Computed values

compound, space group, system, method, remark, result
rhombohedral Bi2Te3, R-3m, Mg on Bi's site, r²SCAN+rVV10 with HSE06 band edges, this method missed its lab check, q_max (stable charge states) 0.00 e; lowest stable defect charge state -1 e
cubic ordered Mg0.75Cd0.25Te, P-43m, "Bi_Cd center, ordered alloy", DD-RSH-CAM, a charge may not be stable, q_max (stable charge states) 2 e
cubic ordered AlSb0.75As0.25, P-43m, "P_i center, ordered alloy", r²SCAN+rVV10 with HSE06 band edges, a lower state may be missing; the guest may have taken a host atom's site; a charge may not be stable; a further charge may be stable, q_max (stable charge states) 3 e
tetragonal ordered Ga0.5Al0.5Sb, P-4m2, "Nb_Ga center, ordered alloy", r²SCAN+rVV10 with HSE06 band edges, a charge may not be stable, q_max (stable charge states) 1 e; lowest stable defect charge state 0.00 e
BiSbTe3, P2/m, "Nb on Sb's site, an ordered alloy", HSE06, a charge may not be stable; this method missed its lab check, q_max (stable charge states) 2 e; lowest stable defect charge state -1 e
monoclinic ordered In0.125Al0.875N, Cm, "Au_i center, ordered alloy", DD-RSH-CAM, a lower state may be missing; a charge may not be stable; a further charge may be stable; this method missed its lab check, q_max (stable charge states) 4 e
cubic ordered Mg0.25Zn0.75Se, P-43m, "Ir_Zn center, ordered alloy", r²SCAN with HSE06 band edges, -, q_max (stable charge states) 2 e; lowest stable defect charge state -1 e
cubic ordered AlSb0.125As0.875, F-43m, "Na_Al center, ordered-alloy host, Wyckoff position 16e, coordinated by 4 As atoms (mean bond length 2.48 Å)", HSE06, a further charge may be stable, q_max (stable charge states) 0.00 e; lowest stable defect charge state -2 e